Calculated properties

Crystal & Method & Remark & Ho spin moment [Bohr magnetons] & lab value \\
\hline
hcp Ho & LDA & 4f moments left out & 0.00 & ordered moment 9.5 μB (hexagonal, for Ho, neutron diffraction) \\